DFT results

In₂GaAlSe₆ in P-6m2
functional: GGA-PBE
volumetric mass density: 5.219 g/cm^3
nearest-neighbor distance averaged over all atoms: 2.606 angstrom
lattice constant a: 4.236 angstrom
unit-cell parameter c: 16.39 angstrom
mean distance between the Se site and its first-shell neighbors: 2.643 angstrom

zincblende SiGe
functional: r²SCAN
GH: 63.36 GPa
VRH Young's modulus: 153.0 GPa
elastic stiffness c11: 150.7 GPa
elastic stiffness c12: 55.26 GPa
elastic stiffness c44: 76.59 GPa